r2SCAN+D3(BJ) run on tetragonal bismuthyl bromide (P4/nmm), +1.5% uniaxial strain along [100], other dimensions held finished: computed direct band gap = 2.681 eV [measured: unstrained BiOBr (P4/nmm): smallest direct gap = 3.0 eV (293 K, optical absorption)]
PET-OMat-S+D3(BJ) (machine-learned potential) run on In2SeS (P-6m2) (remark: without LO-TO splitting) finished: maximum zone-center phonon frequency (no LO-TO splitting) = 271 cm-1
DFT-PBEsol run on Pb2SSe (P3m1) finished: average electron effective mass = 0.29 m_0
DFT-PBEsol run on L12 Ni3Fe (Pm-3m), +2.4% biaxial strain in the (001) plane finished: mean density of states in a window of roughly ±0.2 eV centred on EF = 0.767 states/eV per atom, Fermi-surface average of vF = 3.130 10⁵ m/s, degree of spin polarisation around EF = -60.70 %, max. atomic spin moment ms = 2.858 μ_B, strain energy Es = 9.848 meV atom⁻¹, ⟨σ∥⟩ (tension positive) = 5.840 GPa [measured: unstrained Ni3Fe (Cu3Au type, Pm-3m): ordered moment = 2.97 μB (for Fe, ordered, neutron diffraction)]
DFT-r2SCAN run on SrMg3 (P63/mmc), +1.5% biaxial strain in the (0001) plane finished: a-axis length = 7.359 Å, unit-cell edge length c = 5.247 Å, calculated density = 2.167 g cm⁻³, average distance from each atom to its closest neighbor = 3.286 Å, minimum first-shell coordination distance d_min of Mg = 3.195 Å, d_max from Mg to its first coordination shell = 4.163 Å
DFT-PBE run on CaSnO3 (calcium tin oxide) (Pm-3m), on the lattice of SrSnO3 finished: lowest Γ-point phonon frequency excluding acoustic modes (imaginary reported as negative) = -145.5 cm-1
Stillinger-Weber (force field) run on Zn5S2SeTe2 (R3m) finished: C44 = 27.36 GPa, Poisson's ratio (Hill) = 0.335, longitudinal wave speed cL in a polycrystal = 5.328 km s⁻¹, vt (polycrystal) = 2.656 km s⁻¹, ΘD (elastic) = 307.9 K
MEAM (force field) run on bcc cobalt (remark: doubtful: the cell is unstable against strain in DFT) finished: G_VRH = 79.22 GPa, Hill-averaged Young's modulus = 209.6 GPa [measured: Co (P63/mmc): shear modulus = 76.5 GPa, Young's modulus = 207 GPa (298 K)]
DFT-PBE run on LaPt5 (P6/mmm), +3% biaxial strain in the (0001) plane, other dimensions held finished: strain energy Es = 39.54 meV atom⁻¹, ⟨σ∥⟩ (tension positive) = 9.954 GPa
PW91 run on CdHgBe3Se5 (Imm2), +2.4% uniaxial strain along [100] (remark: doubtful: it includes the strain energy of another functional's geometry) finished: strain energy Es = 2.810 meV atom⁻¹
DFT-r2SCAN run on Mo2SeTe3, 2D sheet, -1% uniaxial strain along a shortest lattice vector finished: computed energy band gap = 1.3 eV
DFT-PBEsol run on Ti2NbCN2 (P-3m1) finished: average volume per atom = 10 Å³ per atom
DFT-PBE run on BaPbV2Se6 (P-6m2), at 6 GPa finished: average volume per atom = 22 Å³ per atom
optB88-vdW run on GeSc4Te7 (P-3m1) finished: ΔEf = -1.1 eV per atom
LDA (VWN) run on CaF2-type nickel disilicide finished: computed energy band gap = 0.0 eV
PET-OMat-S (machine-learned potential) run on InGa4Sb5 (Cm) finished: average volume per atom = 31 Å³ per atom
HSE06@PBE run on ZrSnO4 (P-4m2) finished: computed direct band gap = 3.352 eV
DFT (LDA) run on ZrTa3Si4 (Pmm2), at 4 GPa finished: a-axis length = 3.387 Å, b = 7.769 Å, unit-cell edge length c = 4.724 Å, calculated density = 9.973 g cm⁻³, average distance from each atom to its closest neighbor = 2.607 Å, minimum first-shell coordination distance d_min of Si = 2.589 Å
DFT-r2SCAN run on GdPt3 (Pm-3m) finished: mean density of states in a window of roughly ±0.2 eV centred on EF = 0.643 states/eV per atom, Fermi-surface average of vF = 4.275 10⁵ m/s, degree of spin polarisation around EF = 0.90 %, max. atomic spin moment ms = 7.006 μ_B
PET-OMAD-S (machine-learned potential) run on PbSnCdTe3 (I4mm) finished: average volume per atom = 31 Å³ per atom
DFT-PBE run on cubic LaAlO3 (Pm-3m), +2% uniaxial strain along [001] finished: strain energy Es = 3.266 meV atom⁻¹, uniaxial stress σ (positive in tension) = 4.841 GPa
DFT-PBE run on LaOBiS2, 2D sheet, +3% biaxial strain in its plane finished: computed direct band gap = 1.005 eV
DFT-PBE run on Hg6ZnSeTe6 (R3m), +2% biaxial strain in the (0001) plane finished: strain energy Es = 5.487 meV atom⁻¹, ⟨σ∥⟩ (tension positive) = 1.263 GPa
SevenNet-0 (machine-learned potential) run on V2RuCoSi2 (R-3m), -1% biaxial strain in the (0001) plane finished: strain energy Es = 1.521 meV atom⁻¹, ⟨σ∥⟩ (tension positive) = -1.405 GPa